AmCm$_{3}$(PO$_{4}$)$_{4}$ (space group Cm) by DFT (r2SCAN) → ⟨V$_{Bader}$⟩(Am) 16.8 Å^3, average QTAIM atomic volume of Cm 16.4 Å^3, ⟨V$_{Bader}$⟩(P) 2.8 Å^3, ⟨V$_{Bader}$⟩(O) 14.7 Å^3
VFe$_{14}$Co (space group Cmmm) by DFT (r2SCAN) → ⟨V$_{Bader}$⟩(V) 10.1 Å^3, ⟨V$_{Bader}$⟩(Fe) 11.8 Å^3, ⟨V$_{Bader}$⟩(Co) 12.2 Å^3
TiCuGe (space group Pnma) by DFT (r2SCAN) → ⟨V$_{Bader}$⟩(Ti) 11.0 Å^3, ⟨V$_{Bader}$⟩(Cu) 13.4 Å^3, ⟨V$_{Bader}$⟩(Ge) 18.7 Å^3
Y3Mg3IrCuAl (space group P-6) by DFT (r2SCAN) → ⟨V$_{Bader}$⟩(Y) 17.5 Å^3, ⟨V$_{Bader}$⟩(Mg) 8.7 Å^3, ⟨V$_{Bader}$⟩(Ir) 39.8 Å^3, ⟨V$_{Bader}$⟩(Cu) 39.5 Å^3, ⟨V$_{Bader}$⟩(Al) 40.5 Å^3
TiS2 (space group P63mc) by r2SCAN+rVV10 → ⟨V$_{Bader}$⟩(Ti) 8.6 Å^3, ⟨V$_{Bader}$⟩(S) 25.2 Å^3
Ba$_{2}$Au$_{3}$In$_{4}$Sb (space group P$\bar{4}$m2) by DFT (r2SCAN) → ⟨V$_{Bader}$⟩(Ba) 28.2 Å^3, ⟨V$_{Bader}$⟩(Au) 30.4 Å^3, ⟨V$_{Bader}$⟩(In) 23.8 Å^3, ⟨V$_{Bader}$⟩(Sb) 31.8 Å^3
potassium chlorosulfate (KSO$_{3}$Cl) (space group Pnma) by DFT (r2SCAN) → ⟨V$_{Bader}$⟩(K) 20.5 Å^3, ⟨V$_{Bader}$⟩(S) 4.8 Å^3, ⟨V$_{Bader}$⟩(Cl) 28.2 Å^3, ⟨V$_{Bader}$⟩(O) 18.2 Å^3
CaY$_{2}$SnC (space group P4/mmm) by DFT (r2SCAN) → ⟨V$_{Bader}$⟩(Ca) 13.9 Å^3, ⟨V$_{Bader}$⟩(Y) 17.3 Å^3, ⟨V$_{Bader}$⟩(Sn) 49.5 Å^3, ⟨V$_{Bader}$⟩(C) 20.8 Å^3
YAlSe$_{3}$ (space group Pm) by r2SCAN+rVV10 → ⟨V$_{Bader}$⟩(Y) 15.2 Å^3, ⟨V$_{Bader}$⟩(Al) 6.2 Å^3, ⟨V$_{Bader}$⟩(Se) 38.2 Å^3
Co$_{3}$CrSe$_{4}$ (space group P$\bar{4}$3m) by DFT (r2SCAN) → ⟨V$_{Bader}$⟩(Co) 13.7 Å^3, ⟨V$_{Bader}$⟩(Cr) 11.5 Å^3, ⟨V$_{Bader}$⟩(Se) 28.6 Å^3
La$_{6}$P$_{2}$NSe$_{3}$ (space group C2/m) by r2SCAN+rVV10 → ⟨V$_{Bader}$⟩(La) 22.5 Å^3, ⟨V$_{Bader}$⟩(P) 30.7 Å^3, ⟨V$_{Bader}$⟩(N) 19.6 Å^3, ⟨V$_{Bader}$⟩(Se) 32.7 Å^3
magnesium hydride (MgH$_{2}$) (space group Pbca) by DFT (r2SCAN) → ⟨V$_{Bader}$⟩(Mg) 5.6 Å^3, ⟨V$_{Bader}$⟩(H) 10.6 Å^3